Computed values

r2SCAN+rVV10 predicts that the band of the rock of AsH2 bonded to Ge (one mode per cell) at the reacting site after the step AsH3(g) → AsH2* + H* (at the two atoms of one dimer (bare Ge and bare Ge)) on Si(001)-(2×1) surface terminated with hydrogen except at the reaction site (2.4 nm² supercell) (remark: the product may have lower forms) has a harm. freq. of 621 cm⁻¹ and a harmonic wavenumber ν̃ of the deuterated analogue (D instead of H) of 444 cm⁻¹.